DFT results

an O vacancy near the interface of SiO2 on Si0.75Ge0.25(001) strained to Si, 0.4 Å into the amorphous SiO2 from interface 1, at a site bonded to 2 Si; TASK (remark: one site in one model; one charge is only metastable; the same calculation in HSE06 missed its lab check); +2/+1 trap level above the Si₀.₇₅Ge₀.₂₅ valence band edge -0.22 eV; +2/0 trap level above the Si₀.₇₅Ge₀.₂₅ valence band edge -1.77 eV; +1/0 trap level above the Si₀.₇₅Ge₀.₂₅ valence band edge -3.32 eV